intergranular diffusion of P along the Σ5 (210)[001] symmetrical tilt boundary in fcc Cu was studied in r²SCAN (remark: this method missed its lab check), where its total activation energy for diffusion along [001] equals 0.91 eV, its total activation energy for diffusion along [1-20] equals 1.37 eV, its change in diffusion activation energy from bulk to boundary (direction of lowest activation energy) equals -0.60 eV and its activation enthalpy of s·δ·Dgb relative to volume diffusion, lowest-energy direction equals -1.50 eV.